First-principles data

formula  space group  theory  result  experimental value
SrCoO3  Pna21  r2SCAN+U shifted to the HSE06 gap  refractive index at 589 nm for light polarized along a 2.75; refractive index along the b axis at 589 nm 2.37; refractive index n in the crystallographic c direction at λ = 589 nm 2.36  -
trigonal Dy1 Li1 Te2  P-3m1  r2SCAN+rVV10 shifted to the HSE06 gap  refractive index perpendicular to the c axis at 589 nm 3.47; refractive index n in the crystallographic c direction at λ = 589 nm 3.17  -
orthorhombic I1 O8 Sc1 Tl2  Cmmm  r2SCAN shifted to the HSE06 gap  refractive index at 589 nm for light polarized along a 2.37; refractive index along the b axis at 589 nm 2.17; refractive index n in the crystallographic c direction at λ = 589 nm 2.30  -
monoclinic Be2 H1 P1  Pm  r2SCAN shifted to the HSE06 gap  refractive index n for 589 nm light polarised at 33° to the c axis 2.56; n(589 nm) at 53° from the a axis 2.80; refractive index along the b axis at 589 nm 2.95  -
Rb3Sr2PuO6  C2/m  r2SCAN shifted to the HSE06 gap  index of refraction at 589 nm for light polarized perpendicular to the ab-plane 1.81; refractive index at 589 nm for light polarized along a 1.86; refractive index along the b axis at 589 nm 1.86  -
β-LaSc3(BO3)4  R32  r2SCAN shifted to the HSE06 gap  refractive index perpendicular to the c axis at 589 nm 1.83; refractive index n in the crystallographic c direction at λ = 589 nm 1.77  LaSc3(BO3)4 (phase not stated): refractive index 1.8272 (single crystal, at 1000 nm, along y), refractive index 1.828 (single crystal, at 1000 nm, along x)
monoclinic ReF5 (rhenium pentafluoride)  C2/c  r2SCAN+rVV10 shifted to the HSE06 gap  refractive index along the b axis at 589 nm 1.75; refractive index n in the crystallographic c direction at λ = 589 nm 1.77; index of refraction for 589 nm light polarized perpendicular to the bc-plane 1.79  -
orthorhombic Mg1 O4 Te1  Pbcn  r2SCAN shifted to the HSE06 gap  refractive index at 589 nm for light polarized along a 1.84; refractive index along the b axis at 589 nm 1.92; refractive index n in the crystallographic c direction at λ = 589 nm 1.91  -
rhombohedral Bi1 Ca1 O12 P3 Ti1  R3c  r2SCAN shifted to the HSE06 gap  refractive index perpendicular to the c axis at 589 nm 1.92; refractive index n in the crystallographic c direction at λ = 589 nm 1.95  -
tetragonal As2 Cs1 Mg4 Sb1  P4/mmm  r2SCAN+rVV10 shifted to the HSE06 gap  refractive index perpendicular to the c axis at 589 nm 3.03; refractive index n in the crystallographic c direction at λ = 589 nm 3.08  -
tetragonal Ag1 Bi1 Ca1 F6  P42nm  r2SCAN shifted to the HSE06 gap + spin-orbit coupling  refractive index perpendicular to the c axis at 589 nm 1.61; refractive index n in the crystallographic c direction at λ = 589 nm 1.65  -
monoclinic Br6 O10 Pb13  C2/c  r2SCAN shifted to the HSE06 gap  refractive index along the b axis at 589 nm 2.33; n(589 nm) at 48° from the a axis 2.34; refractive index n for 589 nm light polarised at 40° to the c axis 2.37  -
monoclinic F4 H7 N2 Sc1  C2  r2SCAN+rVV10 shifted to the HSE06 gap  n(589 nm) at 27° from the a axis 1.48; refractive index n for 589 nm light polarised at 52° to the c axis 1.49; refractive index along the b axis at 589 nm 1.51  -
triclinic Ag9 Al1 S6  P1  r2SCAN shifted to the HSE06 gap  n(589 nm) at 55° from the a axis 2.98; n(589 nm) at 65° from the b axis 3.01; n(589 nm) at 26° from the b axis 3.10  -
hexagonal Fe1 La3 O6 S3 W1  P63/m  r2SCAN shifted to the HSE06 gap  refractive index perpendicular to the c axis at 589 nm 2.85; refractive index n in the crystallographic c direction at λ = 589 nm 4.96  -
trigonal O8 P2 Rb2 Zr1  P-3  r2SCAN shifted to the HSE06 gap  refractive index perpendicular to the c axis at 589 nm 1.61; refractive index n in the crystallographic c direction at λ = 589 nm 1.60  -